Q: What does PBEsol (partly with r2SCAN force constants) + T-matrix and Boltzmann transport give for Cl on O's site in alpha-Ga2O3 in R-3c (charge +1, no free-carrier scattering, 1e20 defects/cm³) (remark: the same calculation in r2SCAN missed its lab check on dopants that give free carriers)?
A: The average inverse relaxation time for phonon-defect scattering at 1.5 THz (mass term only) is 0.020 ns⁻¹, the average inverse relaxation time for phonon-defect scattering at 2 THz (mass term only) is 0.063 ns⁻¹, the average inverse relaxation time for phonon-defect scattering at 3 THz (mass term only) is 0.32 ns⁻¹, the average inverse relaxation time for phonon-defect scattering at 4 THz (mass term only) is 0.67 ns⁻¹, the average inverse relaxation time for phonon-defect scattering at 6 THz (mass term only) is 1.2 ns⁻¹ and the average inverse relaxation time for phonon-defect scattering at 8 THz (mass term only) is 12 ns⁻¹.